Simulation summary

Formula, Space group, Functional, 3p orbital population per Al atom (occupied states), "Aluminum 3p band centre (filled states only, Fermi level at zero) [eV]"
Ag2Ga3Al3, "C2/m, No. 12", r2SCAN meta-GGA, 2.1, -4.29